Computed values

Calculations on Cs2TeCl4I2 (space group I4/mmm) with DFT-HSE06 yield a formation energy of -1.2 eV atom⁻¹.
Calculations on hexagonal Ti₃FeAl₃Si₂ (space group P-62m) with DFT-PBEsol yield a formation energy of -0.6 eV atom⁻¹.
Calculations on orthorhombic Ba₂SrS₃ (space group Immm) with vdW-DF3-opt2 yield a harmonic average of the effective mass of holes over crystal directions of 0.544 m_e.
Calculations on Ba substituting for La in La2Au3GaAl4 (space group C222) (1 in 6) with DFT-HSE06 yield an average DOS within approximately ±0.4 eV of the Fermi level of 0.381 states/eV per atom.
Calculations on a (100)-oriented orthorhombic La₂Ni₂Ga surface (space group Cmmm) (9.8 Å film) with DFT-PBEsol yield a surface energy per unit area of 1.2 J/m^2.
Calculations on tetragonal Sc₄Ru₃In (space group P4/mmm) with DFT-r2SCAN yield an a-axis length of 4.580 Å and a c lattice constant of 6.731 Å.
Calculations on trigonal Ni₂CoIn₂ (space group P-3m1) with PBEsol+DMFT yield a calculated bandgap energy of 0.0 eV.
With DFT-PBEsol, we obtain for a (010)-oriented monoclinic Ba₂SiO₄ surface (space group P2₁/m) (14.2 Å film) an electron affinity of 1.7 eV.
With PET-MAD-S 1.6 (machine-learned potential), we obtain for trigonal Ta₁₀Ge₇ (space group P-31m) a formation energy of -0.3 eV atom⁻¹.
Calculations on the K_Sr defect in rhombohedral SrSi₂ (space group R-3m) (1 in 8) with DFT-HSE06 yield a substitution energy E_sub of 1.4 eV.
Calculations on tetragonal V₈Au (space group I4/mmm) with DFT-r2SCAN yield an average DOS within approximately ±0.2 eV of the Fermi level of 0.959 states/eV per atom.
With DFT-PBEsol, we obtain for cubic HfPtCuIn (space group F-43m) an atomic volume of 17 Å3/atom.